A S_C center in 4H-carborundum (4H structure, net charge +2, C3v-symmetric geometry) was studied in r2SCAN meta-GGA, where its mean separation of the defect's sulfur atom from 4 neighbouring silicon atoms equals 2.180 angstrom and its net spin magnetic moment equals 0 μB.